Interstitial silicon in alpha-AlF3 [R-3c] was studied in r2SCAN with HSE06 band edges (remark: a lower state may be missing; an unsure finite-size correction; the host's gap may be too narrow), where its (0/2+) transition level above the valence band equals 6.34 eV and its (0/2+) transition level below the conduction band equals 4.18 eV.

Interstitial cobalt in HfO2 [Pca2_1] was studied in DD-RSH-CAM (remark: a lower state may be missing; less sure for a partly filled d or f shell; this method missed its lab check), where its (−/0) acceptor level above the valence band equals 5.86 eV and its (−/0) acceptor level below the conduction band equals 1.25 eV.